First-principles data

NaSrCaGeN3 [C2/m, no. 12]; the Wannier-Mott model (on r²SCAN's masses and permittivity); exciton binding energy Eb (Wannier–Mott model): 0.148 eV; Wannier-Mott exciton radius: 9.7 Å